Computed values

With PBE+D3(BJ), we obtain for trigonal ordered AlSe0.5S0.5 (#156) (P3m1-ordered, unlike-pair fraction 0%) a calculated E_gap of 1.3 eV.

With hybrid DFT (HSE06), we obtain for Ba2TiSnO6 (P4mm) a calculated E_gap of 3.6 eV.

Experimentally, unstrained MnBi (low-temperature phase, NiAs type, P63/mmc) has a band gap of 0 eV (metallic, no gap). Calculations on hexagonal MnBi (#194) (-1.2% (0001) biaxial strain) with AM05 yield a calculated E_gap of 0.0 eV.

Measurements on ZnS (sphalerite, F-43m) find a band gap of 3.6 eV (at Γ). Calculations on 15R-ZnS with DFT (PBEsol) yield a calculated E_gap of 2.1 eV.

With DFT (LDA), we obtain for In2TeSe (Cm) a calculated E_gap of 0.3 eV.

With DFT (LDA), we obtain for PtPdSi2 (Pmn21) (+1% biaxial strain in the (010) plane) a calculated E_gap of 0.0 eV.

With GW (G0W0 from PBE), we obtain for orthorhombic GeSi2 (#44) (under an applied pressure of 2 GPa) a calculated E_gap of 1.0 eV.

Calculations on monoclinic CoPd2NiGe4 (#6) ([001] axis strained uniaxially by +0.75%) with AM05 yield a calculated E_gap of 0.0 eV.